{"compound": "V₁₁Al", "space_group": "Immm", "method": "r2SCAN meta-GGA", "(ρλ)_max (worst transport axis) [×10⁻¹⁶ Ω m²]": 18.5}
{"compound": "Ca₄AgIn₃", "space_group": "P4/mmm", "method": "r2SCAN meta-GGA", "reflectance (λ = 450 nm) [%]": 51, "reflectance (λ = 550 nm) [%]": 55, "reflectance (λ = 633 nm) [%]": 67, "reflectance (λ = 650 nm) [%]": 68}
{"compound": "Mg9In4", "space_group": "I4/m", "method": "r2SCAN meta-GGA", "imaginary part of the interband dielectric function at 0.5 eV": 144, "imaginary part of the interband dielectric function at 0.75 eV": 86, "imaginary part of the interband dielectric function at 1 eV": 62, "imaginary part of the interband dielectric function at 1.25 eV": 51, "imaginary part of the interband dielectric function at 1.5 eV": 37, "imaginary part of the interband dielectric function at 2 eV": 16}
{"compound": "C₁₁H₁₁ClN₂O₃", "space_group": "P1̄", "method": "HSE06 hybrid DFT", "computed band gap [eV]": 3.80}
{"compound": "Cr₂VS₄", "space_group": "Cm", "method": "r2SCAN meta-GGA", "energy above hull (E_hull) [meV atom⁻¹]": 45, "E_coh [eV atom⁻¹]": 4.46, "theoretical density [g/cm^3]": 4.06}
{"compound": "Cs₂TcCl₂F₄", "space_group": "C2/m", "method": "r²SCAN+rVV10", "max. atomic-sphere spin moment m_s [Bohr magnetons]": 1.69}
{"compound": "NbMo₃Ga₂C₂", "space_group": "P3m1", "method": "r2SCAN meta-GGA", "wavelength of the dip in reflectivity [nm]": 540, "reflectance at the dip minimum [%]": 44}
{"compound": "LiTlCrO₄", "space_group": "P6₃", "method": "r2SCAN meta-GGA", "energy above hull (E_hull) [meV atom⁻¹]": 0.0, "E_coh [eV atom⁻¹]": 4.49, "theoretical density [g/cm^3]": 4.85, "formation energy with SOC [eV atom⁻¹]": -1.815}
{"compound": "Mg₆Rh₅In", "space_group": "Immm", "method": "r2SCAN meta-GGA", "CIELAB lightness L*": 84, "CIELAB a*": -2, "b* (CIELAB color)": 9, "C* (CIELAB color)": 9}
{"compound": "Fr2FeF6", "space_group": "I4/mmm", "method": "r²SCAN+U", "effective mass of electrons [m₀]": 9.90}
{"compound": "ScHfPt₄Al₂", "space_group": "P6̄m2", "method": "r2SCAN meta-GGA", "imaginary part of the interband dielectric function at 3 eV": 16, "imaginary part of the interband dielectric function at 5 eV": 8.2}
{"compound": "Rb₂LaYTe₄", "space_group": "P2/m", "method": "HSE06 hybrid DFT", "computed band gap [eV]": 2.08}
{"compound": "CaNb₂O₃(PO₄)₂", "space_group": "C2/c", "method": "GW (G0W0@r²SCAN)", "computed band gap [eV]": 4.82}
{"compound": "Na₂TcCl₂F₄", "space_group": "C2/m", "method": "r2SCAN meta-GGA", "energy above hull (E_hull) [meV atom⁻¹]": 47, "E_coh [eV atom⁻¹]": 3.94, "theoretical density [g/cm^3]": 3.04}
{"compound": "BaSe₂", "space_group": "C2/c", "method": "HSE06 hybrid DFT", "computed band gap [eV]": 1.64}
{"compound": "Cs(NH₃)₂Te", "space_group": "C2/c", "method": "r²SCAN+rVV10", "shortest N–H bond length [angstrom]": 1.02, "shortest H–Te bond length [angstrom]": 2.88, "shortest Cs–N bond length [angstrom]": 3.27}